According to r2SCAN+rVV10, S5 Se1 Sn3 (space group Cm) has a hole mass (harmonic mean over directions) of 0.610 m_e.

At the r2SCAN level, neutral antisite magnesium on the molybdenum sublattice (Mg_Mo) in F5 Mg1 Mo1 (space group C2/c) (cell size N_atoms = 28) (remark: not the ground state) shows a net spin moment of the cell of 8 μB and a largest spin moment on one atom of 1.927 μB.

According to r2SCAN, Ga2 In4 Sr3(010) (space group C2/m) (slab thickness = 4.9 Å) has a surface energy of 0.7 J/m².

According to SevenNet-0+D3(BJ) (machine-learned potential), a substitutional nitrogen impurity at the oxygen site (N_O) (site 3 of 3) in As1 Li1 O4 Rb2 (space group Cmc2_1) (1/24 substitution) has a substitution energy of 4.6 eV.

According to r2SCAN, the (11-20) surface of LaAuZnAs2 (space group P3m1) (4.3 Å film) has an ionization potential of 4.2 eV.

At the HSE06 level, the (010) surface of NbRh (space group P21/m) (9.1 Å film) (remark: doubtful: it includes the strain energy of another functional's geometry) shows a surface energy of 2.6 J/m².

At the PET-MAD-S 1.6 (machine-learned potential) level, As4 Be1 Sn2 Zn1 (space group I-42m) shows a shear modulus (Hill average) of 36.59 GPa, a Young's modulus (Hill average) of 91.38 GPa, an elastic constant C11 of 95.25 GPa, an elastic constant C12 of 44.30 GPa, an elastic constant C13 of 43.51 GPa and an elastic constant C33 of 92.53 GPa.

According to optB88-vdW, the (010) surface of RbInP (space group C2/m) (10.4 Å film) (remark: doubtful: it includes the strain energy of another functional's geometry) has a surface energy of 0.6 J/m².

At the WC level, Zn substituting for Ta in double perovskite Sr2AlTaO6 (space group Fm-3m) (1 in 4) shows a substitution energy of 11.1 eV.

At the HSE06 level, C1 N1 P2 Ti4 (space group P-3m1) shows a density of states within about 0.4 eV of the Fermi level of 0.318 states/eV per atom.

At the r2SCAN level, neutral antisite indium on the zinc sublattice (In_Zn) (4-fold site) in In4 La2 Mg1 Zn3 (space group P-4m2) (cell size N_atoms = 30) shows a density of states within about 0.4 eV of the Fermi level of 0.306 states/eV per atom.

According to rVV10, Mo3 Se4 Te4 V1 (space group P1) (remark: doubtful: it relaxed to a cell whose proportions differ from the given one's by over 8%) has a density of states within about 0.4 eV of the Fermi level of 0.463 states/eV per atom, a spin polarisation near the Fermi level of -5.94 % and a largest spin moment on one atom of 0.435 μB.